First-principles data

* K2NaCa2TiSi7O20H (P-1): r2SCAN mean Bader basin volume (O) 17.0 Å³
* Sn6Se5S (C2/m), 119Sn Mössbauer spectrum: r²SCAN+rVV10 mean isomer shift against CaSnO3 or SnO2 3.71 mm/s